compound; symmetry; method; result
Li3FeRhO5; P-1, no. 2; r²SCAN+U shifted to the HSE06 gap; "refractive index at 589 nm (at 39° from b) 1.67; refractive index at 589 nm (at 39° from a) 2.24; refractive index at 589 nm (at 44° from c) 2.44"
InGaSe3; P2_1/m, no. 11; r²SCAN+rVV10 shifted to the HSE06 gap; "refractive index at 589 nm (along c) 2.97; refractive index at 589 nm (along b) 3.05; refractive index at 589 nm (perpendicular to the bc plane) 3.14"
SrLaAgS3; C2/m, no. 12; r²SCAN+rVV10 shifted to the HSE06 gap; "refractive index at 589 nm (nearly perpendicular to the bc plane) 2.57; refractive index at 589 nm (at 4° from c) 2.63; refractive index at 589 nm (along b) 2.67"
KNbS2; P6_3/mmc, no. 194; r²SCAN shifted to the HSE06 gap; "refractive index at 589 nm (across c) 4.50; refractive index at 589 nm (along c) 3.14"
stillwellite PrSiBO5; -; r²SCAN shifted to the HSE06 gap; "refractive index at 589 nm (across c) 1.76; refractive index at 589 nm (along c) 1.79"
C2H8ONI; P-1; r²SCAN+rVV10 shifted to the HSE06 gap; "refractive index at 589 nm (at 34° from c) 1.73; refractive index at 589 nm (at 45° from a) 1.76; refractive index at 589 nm (at 41° from b) 1.79"
Mg2TaN3; C2/m, no. 12; r²SCAN shifted to the HSE06 gap; "refractive index at 589 nm (nearly perpendicular to the ab plane) 2.69; refractive index at 589 nm (along b) 2.88; refractive index at 589 nm (at 4° from a) 2.90"
CaZnTeO5; C2/c, no. 15; r²SCAN shifted to the HSE06 gap; "refractive index at 589 nm (at 9° from c) 1.85; refractive index at 589 nm (nearly perpendicular to the bc plane) 1.89; refractive index at 589 nm (along b) 1.89"
ReBrCl3; C2/m; r²SCAN+rVV10 shifted to the HSE06 gap; "refractive index at 589 nm (perpendicular to the bc plane) 2.34; refractive index at 589 nm (along c) 2.70; refractive index at 589 nm (along b) 3.00"
KInW2O8 (potassium indium double tungstate); P-3m1, no. 164; r²SCAN shifted to the HSE06 gap; "refractive index at 589 nm (across c) 1.76; refractive index at 589 nm (along c) 1.81"
Rb6CuF12; R-3, no. 148; r²SCAN shifted to the HSE06 gap; "refractive index at 589 nm (across c) 1.47; refractive index at 589 nm (along c) 1.53"
CaP3 (calcium triphosphide); C2/m, no. 12; r²SCAN shifted to the HSE06 gap; "refractive index at 589 nm (at 31° from c) 3.61; refractive index at 589 nm (at 47° from a) 3.76; refractive index at 589 nm (along b) 3.79"
PtSn(NH3)4Cl6; Cmce; r²SCAN+rVV10 shifted to the HSE06 gap; "refractive index at 589 nm (along a) 1.77; refractive index at 589 nm (along b) 1.78; refractive index at 589 nm (along c) 1.77"
BiAuIn4Se8; R3m, no. 160; r²SCAN+rVV10 shifted to the HSE06 gap; "refractive index at 589 nm (across c) 3.59; refractive index at 589 nm (along c) 3.65"
K2Sn(NH2)6; R-3, no. 148; r²SCAN shifted to the HSE06 gap; "refractive index at 589 nm (across c) 1.62; refractive index at 589 nm (along c) 1.67"
Ac2MnPuS6; R-3, no. 148; r²SCAN shifted to the HSE06 gap; "refractive index at 589 nm (across c) 2.55; refractive index at 589 nm (along c) 2.49"
Ba6Si2HBr3; C2/m, no. 12; r²SCAN+rVV10 shifted to the HSE06 gap; "refractive index at 589 nm (at 4° from a) 2.01; refractive index at 589 nm (along b) 2.43; refractive index at 589 nm (nearly perpendicular to the ab plane) 2.69"
CsKNa2S2; P4mm; r²SCAN+rVV10 shifted to the HSE06 gap; "refractive index at 589 nm (across c) 1.95; refractive index at 589 nm (along c) 1.98"
BaY3F11; P-1; r²SCAN shifted to the HSE06 gap; "refractive index at 589 nm (at 45° from b) 1.55; refractive index at 589 nm (at 45° from c) 1.56; refractive index at 589 nm (at 15° from a) 1.57"
FrKTe5; Cm; r²SCAN+rVV10 shifted to the HSE06 gap; "refractive index at 589 nm (nearly perpendicular to the bc plane) 2.10; refractive index at 589 nm (along b) 4.64; refractive index at 589 nm (at 8° from c) 4.89"
alpha-bismuth(I) iodide; -; r²SCAN+rVV10 shifted to the HSE06 gap; "refractive index at 589 nm (at 8° from a) 3.65; refractive index at 589 nm (along b) 3.88; refractive index at 589 nm (nearly perpendicular to the ab plane) 4.00"
PaON; Pnma, no. 62; r²SCAN shifted to the HSE06 gap; "refractive index at 589 nm (along a) 2.86; refractive index at 589 nm (along b) 2.83; refractive index at 589 nm (along c) 2.81"
CsMgSbTe3; Cmc21; r²SCAN+rVV10 shifted to the HSE06 gap; "refractive index at 589 nm (along a) 4.53; refractive index at 589 nm (along b) 3.56; refractive index at 589 nm (along c) 4.38"
BaAgCuS2; Cmme, no. 67; r²SCAN shifted to the HSE06 gap; "refractive index at 589 nm (along a) 2.64; refractive index at 589 nm (along b) 2.89; refractive index at 589 nm (along c) 2.67"